Within r²SCAN, a Ga2IrLaRu(100) slab (I-4m2) (4.4 Å thin film) is found to have a WF of 3.9 eV.

Within PBEsol, a (100) surface slab of HfNbPd (ca. 8 Å thick, in the ordered crystal's own setting, outermost Pd sites occupied by Ni) is found to have a WF of 3.7 eV.

A 2D slab of CoSSe (P3m1) (thickness 1 layer) was studied in LDA (remark: doubtful), where its WF equals 5.4 eV.

a Ga2PdRu(110) slab (P4/mmm) (6.5 Å thin film) was studied in LDA, where its WF equals 4.9 eV.

a FeSbSe(010) slab (P2_1/c) (9.0 Å thin film) was studied in r²SCAN+rVV10, where its WF equals 4.7 eV.

a LaMgZn(10-10) slab (P-62m) (19.1 Å thin film) was studied in v2-sregTM, where its WF equals 2.8 eV.

The (001) surface of Sc3Se (Cmcm) (4.2 Å film) was studied in HSE06, where its WF equals 3.1 eV.

Within r²SCAN, an AlZn3(110) slab (P4/mmm) (7.8 Å thin film) (remark: doubtful) is found to have a WF of 4.5 eV.

Within r²SCAN, a Si4TiV(110) slab (F222) (8.1 Å thin film) is found to have a WF of 4.1 eV.

Within r²SCAN+D3(BJ)-ATM, the (11-20) surface of BaZnAl2 (R-3m) (8.6 Å film) is found to have a WF of 3.3 eV.

Within PBEsol, the (110) surface of RuCo2Ni2Al5 (P4mm) (6.2 Å film) is found to have a WF of 4.9 eV.

Within vdW-DF, a GaIn2N3(10-10) slab (P-3m1) (5.5 Å thin film) is found to have a WF of 5.0 eV.

Within HSE06, an Au2Ga4Sr3(001) slab (C2/m) (16.9 Å thin film) is found to have a WF of 2.5 eV.

Within LDA, the (100) surface of CoNiSi4 (Pmmn) (7.5 Å film) is found to have a WF of 5.2 eV.

Within PBEsol, a Mo5Ta2(10-11) slab (R-3m) (11.4 Å thin film) is found to have a WF of 4.0 eV.

Within HSE06, a RhRu4Ti5(110) slab (P4/mmm) (4.3 Å thin film) is found to have a WF of 4.4 eV.

Within MVS, a sheet of Zr3TiSe2Te6 (P2/m) (1 layer) is found to have a WF of 5.2 eV.

a ScW(001) slab (P4/nmm) (15.0 Å thin film) was studied in r²SCAN, where its WF equals 3.0 eV.

Within PBEsol, a (100) film of ScMnSi (about 8 Å thick (on the ordered crystal's own axes), with V for the outermost Mn) is found to have a WF of 4.0 eV.

a N2OZr6(001) slab (Pnnm) (14.6 Å thin film) was studied in HSE06, where its WF equals 2.9 eV.

Within PBEsol, a Cu2In2Sb(100) slab (C2/m) (12.9 Å thin film) is found to have a WF of 4.1 eV.

Within r²SCAN, a η-Mn3N2(110) slab (7.9 Å thin film) (remark: not the ground state) is found to have a WF of 3.6 eV.

a CrNi3Pt(100) slab (C2/m) (12.7 Å thin film) was studied in WC, where its WF equals 4.1 eV.

a NbW2(100) slab (Cmmm) (9.6 Å thin film) was studied in HSE06, where its WF equals 4.2 eV.

a GePdPt(100) slab (I-4m2) (9.9 Å thin film) was studied in rVV10, where its WF equals 5.1 eV.

Within rev-vdW-DF2, an InSSc2(11-20) slab (R3m) (3.5 Å thin film) is found to have a WF of 3.6 eV.

a Pd5Zn4Zr(101) slab (P4/mmm) (11.8 Å thin film) was studied in HSE06 (remark: doubtful), where its WF equals 4.1 eV.

The (100) surface of BaCo2Si2 (I4/mmm) (7.8 Å film) was studied in PBEsol, where its WF equals 2.9 eV.

an Ag4InSc5(110) slab (P4/mmm) (9.6 Å thin film) was studied in HSEsol, where its WF equals 3.8 eV.

Within r²SCAN, a Mg5Sc3(100) slab (I4/mmm) (5.0 Å thin film) is found to have a WF of 3.5 eV.

Within PBEsol, a Fe2Ir3Zn(101) slab (P4/mmm) (5.2 Å thin film) is found to have a WF of 4.8 eV.

A (001) surface slab of F3InLi (ca. 13 Å thick, in the ordered crystal's own setting, outermost In sites occupied by Al) was studied in PBEsol, where its WF equals 4.6 eV.